Simulation summary

Crystal; System; Method; Remark; Distance from Bi to its nearest atom [Å]
an extra Bi atom in amorphous La2O3; charge 0, mean over cells' lowest sites; r²SCAN; "this method missed its lab check; a learned potential made the glass"; 2.38